First-principles data

ordered KTa0.5Nb0.5O3 (space group No. 225) by DFT (LDA) => ΔHf -3.01 eV atom⁻¹
copper gallium telluride (space group No. 123) by DFT-PBE => volume per atom 23.5 Å3/atom
strontium lanthanum copper oxide (SrLaCuO4) (space group No. 42) by DFT-r2SCAN => N(E) within ~0.4 eV of EF 0.250 states/eV per atom
MoNBr (space group No. 187) by rev-vdW-DF2 => N(E) within ~0.2 eV of EF 0.877 states/eV per atom
barium bismuth antimonide (Ba4BiSb) (space group No. 107), -1% biaxial strain in the (001) plane by DFT-PBEsol => volume per atom 41.3 Å3/atom
CaCdZn4O6 (space group Cm) by SevenNet-l3i5 (machine-learned potential) => wavenumber of the lowest-lying optical phonon at the Brillouin zone centre (negative if imaginary) 58.35 cm-1
ZnCd2SSe2 (space group No. 8) by DFT-PBEsol => volume per atom 25.0 Å3/atom
SiO2 (space group P6422), -1.2% biaxial strain in the (11-20) plane by DFT-PBEsol => a-axis length 5.051 Å, lattice constant c 5.492 Å, density 2.438 g cm⁻³, mean nearest-neighbour distance 1.611 Å, shortest O–neighbor distance in the first coordination shell 1.610 Å, largest O–ligand distance in the first coordination shell 1.614 Å; vs experiment: unstrained SiO2 (high quartz (hexagonal), P6222): a = 5.01, c = 5.47 Å (high-temperature form); unstrained SiO2 (high quartz (hexagonal, called α in source), P6222): density 2.533 g/cm³ (high-temperature form)